Calculated properties

At the PBE level, YScNb2O8 in No. 3 (remark: doubtful) shows a me* of 2.22 m_0.

At the PBE+D3(BJ) level, a Sc atom occupying a Ti lattice site in 1T-TiS2 in No. 164 (under +3% of biaxial strain in the (0001) plane, 16.7% Sc) shows a unit cell dimension a of 3.458 Å, a c-axis lattice parameter of 5.420 Å, an average distance from the impurity site to the 6 nearest atoms of 2.525 Å and a change in average atomic volume of -0.516 %.